First-principles data

TM gives Al$_{4}$C$_{2}$SSe (I$\bar{4}$, no. 82) (under +5.4% shear between [100] and [001]) a calculated band gap of 1.27 eV.

HSE06 hybrid DFT gives NbTaSc$_{2}$O$_{8}$ (P2, no. 3) a calculated band gap of 5.37 eV.

DSH gives Mg$_{2}$STe (P3m1, no. 156) a calculated band gap of 2.90 eV.

DFT (PBEsol) gives RbSe$_{3}$Br (R3m, no. 160) a calculated band gap of 0.82 eV.

Experimentally, Cu3AsS4 (phase not stated) at ambient pressure has a band gap of 1.24 eV (298 K). r2SCAN meta-GGA predicts that Cu$_{3}$AsS$_{4}$ (P$\bar{4}$3m, no. 215) (pressure: 0.5 GPa) has a calculated band gap of 0.00 eV.

v2-sregTM predicts that BiLuRa$_{2}$O$_{6}$ (Fm$\bar{3}$m, no. 225) has a calculated band gap of 1.82 eV.

SG4 gives In$_{4}$As$_{2}$PSb (I$\bar{4}$, no. 82) a calculated band gap of 0.00 eV.

BEEF-vdW gives CaPd2Pb (Immm) a calculated band gap of 0.00 eV.

LDA (VWN) predicts that CoW$_{2}$ (Fmmm, no. 69) has a calculated band gap of 0.00 eV.

r2SCAN meta-GGA gives BiTeF (R$\bar{3}$m, no. 166) a calculated band gap of 0.67 eV.

HSE06 hybrid DFT gives MoRbSeO$_{6}$ (P312, no. 149) (lattice parameters set to RbMoTeO$_{6}$ values) (remark: doubtful: a missing or small moment may come from starting with too little spin, or none) a calculated band gap of 0.00 eV.

DD-PBE0 predicts that Ga$_{2}$CuAuO$_{4}$ (P$\bar{6}$m2, no. 187) has a calculated band gap of 1.42 eV.

GW (G0W0@HSE06) gives Ba3Bi2O5Se (P4/mmm) a calculated band gap of 0.91 eV.

evGW0@r2SCAN gives HgMgNa$_{2}$F$_{6}$ (R3, no. 146) a calculated band gap of 7.10 eV.

HSE06 hybrid DFT gives Mg2BeHgZn2Te6 (C2) (+6.75% shear strain between [100] and [010]) a calculated band gap of 1.84 eV.

WC gives MgTiN2 (R-3m) (+2% biaxial strain in the (0001) plane) a calculated band gap of 0.44 eV.

HSE03 predicts that RbGe$_{2}$N$_{2}$I$_{3}$ (Pmmn, no. 59) has a calculated band gap of 0.00 eV.

M11 predicts that BaCaTe2 (P4/mmm) has a calculated band gap of 6.65 eV.

DD-r2SCANH gives CdMg4S4Se (I-4m2) (-3% biaxial strain in the (110) plane) a calculated band gap of 4.56 eV.

M05 gives Al$_{2}$InP$_{3}$ (Imm2, no. 44) a calculated band gap of 3.25 eV.

r2SCAN0 predicts that Sn$_{2}$GeSi (P$\bar{4}$m2, no. 115) (pressure: 4 GPa) has a calculated band gap of 1.41 eV.

DD-RSH-CAM predicts that gallium orthovanadate (Fd$\bar{3}$m, no. 227) has a calculated band gap of 5.95 eV.

GW (G0W0@HSE06) predicts that In$_{3}$Na$_{3}$SeS$_{5}$ (P31m, no. 157) (pressure: 1.5 GPa) has a calculated band gap of 3.39 eV.

HSE06+D3(BJ) gives ZrTiSe3S3 (Pm) a calculated band gap of 1.06 eV.